Computed values

In<sub>2</sub>Ba<sub>7</sub>Se<sub>6</sub>F<sub>8</sub> in C2/m, mobile holes (h⁺) / HSE06 with spin–orbit coupling / maximum PF/τ at 300 K 4.2 ×10¹⁰ W/(m K² s) / maximum PF/τ at 600 K 7.0 ×10¹⁰ W/(m K² s) / maximum PF/τ at 900 K 10 ×10¹⁰ W/(m K² s)